{"compound": "Ba3Sb2", "space_group": "#164", "method": "r2SCAN+rVV10", "one-dimensional r.m.s. amplitude of vibration of barium atoms at 0 K [Å]": 0.046, "one-dimensional r.m.s. amplitude of vibration of antimony atoms at 0 K [Å]": 0.043}
{"compound": "MgAl6O10", "space_group": "Cm", "method": "DFT-r2SCAN", "remark": "signs depend on the cell's orientation", "electro-optic coefficient r33 [pm/V]": -0.10, "electro-optic coefficient r13 [pm/V]": -0.06, "electro-optic coefficient r23 [pm/V]": -0.05, "electro-optic coefficient r11 [pm/V]": -0.05, "electro-optic coefficient r31 [pm/V]": -0.04, "electro-optic coefficient r51 [pm/V]": -0.02}